CaLa3H11 [#221] (element: H, temperature: 600, vacancies: 2) was studied in PET-MAD, by classical dynamics, where its base-10 logarithm of the hydrogen tracer diffusivity D* (or its upper bound) at 600 K and 2% vacancies on the H sublattice, by MD using a universal MLIP equals -4.90 cm²/s, its log σ_ion (or upper bound) for H from uMLIP MD at T = 600 K and 2% H-site vacancy concentration equals 0.63 S/cm and its Arrhenius activation energy of hydrogen diffusivity with 2% of hydrogen sites unoccupied from MD simulations using a foundation potential equals 0.16 eV.